DFT results

compound & symmetry & system & theory & remark & change in the relaxed work of separation per F atom (its segregation energy from the crystal to the new surface, negative if it embrittles) [eV] & relative change in the relaxed work of separation (from the pure crystal's) [%] & relaxed work of separation (both faces together) [J/m²] \\
\hline
titanium mononitride (TiN) & Fm$\bar{3}$m & cleavage along a (100) plane doped with F at N sites, 2.79 F per nm² or 1 per 4 primitive cells of the plane, neutral cell, cut between atomic planes 2.12 Å apart, with Ti and N outermost on both sides & r2SCAN+rVV10 on r2SCAN geometries & not checked against measurements & -0.84 & -10.5 & 3.20 \\